First-principles data

4H-carborundum, substitutional B impurity at the Si site, 4H polytype, hexagonal (h) Si site, charge -1, no free-carrier scattering, averaged over directions by HSE06 (partly with r2SCAN force constants) + T-matrix and Boltzmann transport (remark: the same calculation in r2SCAN missed its lab check on dopants that give free carriers; the defect's scattering is probably a little low) => number density of defects degrading the 300 K lattice thermal conductivity by 10% 5.1e+19 per cm³, number density of defects degrading the 300 K lattice thermal conductivity by 50% 9.4e+20 per cm³
cubic diamond (carbon), substitutional Al atom, charge -1, no free-carrier scattering by PBEsol (partly with r2SCAN force constants) + T-matrix and Boltzmann transport (remark: the same calculation in r2SCAN missed its lab check on dopants that give free carriers) => number density of defects degrading the 300 K lattice thermal conductivity by 10% 1.9e+18 per cm³, number density of defects degrading the 300 K lattice thermal conductivity by 50% 3.3e+19 per cm³